When Y3Rh2Pd (P4/mmm) is calculated with r²SCAN, the free-carrier plasma energy without interband screening is 4.86 eV, the smallest principal value of unscreened ħω_p is 4.43 eV, the ħω of the lowest plasmon is 11.26 eV, the Q$_{LSP}$ (−ε′/ε″) at 633 nm is 0.57, the solar absorptance α$_{s}$ (opaque) is 39 % and the fraction of daylight transmitted by a 10-nm-thick film is 46 %.

We ran r²SCAN on YNiRu$_{2}$Ga$_{4}$ (R$\bar{3}$m, rhombohedral) and found that its free-carrier plasma energy without interband screening is 4.02 eV, its smallest principal value of unscreened ħω_p is 2.54 eV, its ħω of the lowest plasmon is 17.39 eV, its Q$_{LSP}$ (−ε′/ε″) at 633 nm is 0.17, its solar absorptance α$_{s}$ (opaque) is 42 % and its fraction of daylight transmitted by a 10-nm-thick film is 27 %.

When ordered Hf$_{0.75}$Zr$_{0.25}$Rh (R$\bar{3}$m, rhombohedral) is calculated with r²SCAN, the free-carrier plasma energy without interband screening is 3.79 eV, the ħω of the lowest plasmon is 12.07 eV, the Q$_{LSP}$ (−ε′/ε″) at 633 nm is 0.46, the solar absorptance α$_{s}$ (opaque) is 39 %, the fraction of daylight transmitted by a 10-nm-thick film is 38 % and the hyperbolic bandwidth is 0.00 eV.

We ran r²SCAN on SrAgGa$_{2}$Si (Imm2, orthorhombic) and found that its free-carrier plasma energy without interband screening is 4.51 eV, its smallest principal value of unscreened ħω_p is 3.44 eV, its ħω of the lowest plasmon is 13.30 eV, its solar absorptance α$_{s}$ (opaque) is 44 %, its fraction of daylight transmitted by a 10-nm-thick film is 20 % and its hyperbolic bandwidth is 0.00 eV.

We ran r²SCAN on Sc$_{5}$Ni$_{2}$Ge (I4/mcm, tetragonal) and found that its free-carrier plasma energy without interband screening is 2.15 eV, its smallest principal value of unscreened ħω_p is 2.00 eV, its ħω of the lowest plasmon is 14.08 eV, its Q$_{LSP}$ (−ε′/ε″) at 633 nm is 0.14, its solar absorptance α$_{s}$ (opaque) is 44 % and its fraction of daylight transmitted by a 10-nm-thick film is 31 %.

We ran r²SCAN on CaPt3P (P4mm) and found that its free-carrier plasma energy without interband screening is 4.97 eV, its smallest principal value of unscreened ħω_p is 4.26 eV, its ħω of the lowest plasmon is 14.53 eV, its Q$_{LSP}$ (−ε′/ε″) at 633 nm is 0.43, its solar absorptance α$_{s}$ (opaque) is 40 % and its fraction of daylight transmitted by a 10-nm-thick film is 24 %.

We ran r²SCAN on Sr$_{2}$Pd$_{3}$Ga$_{4}$Ge (P$\bar{4}$m2, tetragonal) and found that its free-carrier plasma energy without interband screening is 4.49 eV, its smallest principal value of unscreened ħω_p is 2.24 eV, its ħω of the lowest plasmon is 12.55 eV, its Q$_{LSP}$ (−ε′/ε″) at 633 nm is 0.70, its solar absorptance α$_{s}$ (opaque) is 32 % and its fraction of daylight transmitted by a 10-nm-thick film is 31 %.

When CaSc3Ni8 (R3m) is calculated with r²SCAN, the free-carrier plasma energy without interband screening is 3.11 eV, the ħω of the lowest plasmon is 9.78 eV, the Q$_{LSP}$ (−ε′/ε″) at 633 nm is 0.42, the solar absorptance α$_{s}$ (opaque) is 36 %, the fraction of daylight transmitted by a 10-nm-thick film is 23 % and the hyperbolic bandwidth is 0.00 eV.